Simulation summary

We ran RPBE on rescaled r²SCAN geometries on a free-standing 1.78 nm thick (101) film of MoSi2 (space group I4/mmm) (18 atomic layers, both faces Si-terminated and cut 0.99 Å above the next Mo layer, 300 K, current along [1-1-1]) (remark: not checked against measurements) and found that its Sharvin conductance per unit width is 6.98 G₀/nm, its area-normalized ballistic conductance is 0.301 ×10¹⁵ S/m², its ballistic conductance per area normalized to the bulk value is 2.07 and its relative conductivity σ/σ$_{bulk}$ (constant-τ approximation, same τ for both) is 1.15.
We ran ωB97X-D3(BJ) on gaseous WCl5(NCO)⁻ (doublet, anion of: pentachloro(isocyanato)tungsten) and found that its maximum Hirshfeld N$_α$ − N$_β$ on one Cl atom is 0.06 and its Hirshfeld spin population on the isocyanato ligand is -0.01.
We ran r²SCAN on r²SCAN+rVV10 geometries on a Ti atom (bonded to 4 N, and to Ru of the surface) of intact adsorbed Ti(NMe2)4 on bare Ru(0001) (coverage 0.99 per nm²) and found that its ground-state partial charge on Ti from Bader analysis is 1.89 e, its Bader charge of Ti with the core hole (hole charge included) is 1.53 e and its number of electrons gained by the adsorbate on core-hole formation from Bader analysis, which overestimates the charge transfer is 1.08.
When an O atom (bonded to 3 Zn; to 1 Ga and 3 Zn without the defect; 2.87 Å from the defect) at an O vacancy holding one H (charge -1; as H on metal; the missing O was bonded to 2 Ga and 2 Zn; nearest metals Ga at 1.1 Å, Ga at 1.7 Å, Zn at 2.5 Å, Ga at 3.2 Å and Zn at 3.4 Å) in gallium zinc oxide (amorphous, 2 Ga per 1 Zn) is calculated with LAK on r²SCAN geometries (remark: such values missed their lab check; a learned potential made the glass; metals trap two of the electrons, and in HSE06 such forms are almost never as stable as charge +1; includes a lasting rearrangement of the glass), the ¹⁷O quadrupole coupling C_Q (eQV_zz/h) is 3.68 MHz.